DFT results

r²SCAN predicts that ZnTe6O13 [R-3] has a bulk over shear modulus of 1.59, a longitudinal sound speed of 3.84 km/s, a transverse sound speed of 2.25 km/s, a mean sound speed of 2.49 km/s, a Debye temperature of 305 K and a minimum lattice thermal conductivity of 0.78 W/(m K).
r2SCAN+rVV10 predicts that BrCl3Cs2Sr [Immm, #71] has an electron mass (along b) of 0.43 m_e, an electron mass (along a) of 0.43 m_e and an electron mass (along c) of 0.49 m_e.
r²SCAN gives Al2Ga2Sr [I4/mmm, #139] an elastic constant (C11) of 109 GPa, an elastic constant (C12) of 32.9 GPa, an elastic constant (C13) of 36.4 GPa, an elastic constant (C33) of 123 GPa, an elastic constant (C44) of 40.0 GPa and an elastic constant (C66) of 40.8 GPa.
r2SCAN+U+rVV10 gives Cl2FeH2 [Cccm, #66] a mean spins with what they induce (Fe) of 4 μB.
r²SCAN gives Rh2S2Sc7 [Imm2, #44] a bulk modulus of 93 GPa.
r2SCAN+rVV10 gives NbNi2Te3 [P21/m, #11] a shear modulus of 19.8 GPa, a Young's modulus of 50.6 GPa, a Poisson ratio of 0.28, a density of 7.20 g/cm³, a hydrostatic bulk modulus of 32.1 GPa and a universal anisotropy index of 2.7.
r2SCAN+rVV10 gives Cs2Li2P2S6 [C2/m, #12] a volume of 27 Å³ per atom.
r²SCAN gives CaNO2Ta [Pmc21, #26] a distance to the next valence band of 0.16 eV.